Q: What does a calculation of the electrons' pair interaction (RPA screening on LDA's bands, with Morel-Anderson retardation) give for CsCl-type RuGa?
A: The renormalized Coulomb parameter μ* at a phonon frequency of 25 meV is 0.16.

Task: estimate the a calculation of the electrons' pair interaction (RPA screening on LDA's bands, with Morel-Anderson retardation) result for TmRu2 [P63/mmc].
Answer: renormalized Coulomb parameter μ* at a phonon frequency of 25 meV 0.13

Q: What does a calculation of the electrons' pair interaction (RPA screening on LDA's bands, with Morel-Anderson retardation) give for rock-salt VC?
A: The renormalized Coulomb parameter μ* at a phonon frequency of 25 meV is 0.11.

Q: What does a calculation of the electrons' pair interaction (RPA screening on LDA's bands, with Morel-Anderson retardation) give for Tb$_{2}$SeS [I4$_{1}$/amd]?
A: The renormalized Coulomb parameter μ* at a phonon frequency of 25 meV is 0.10.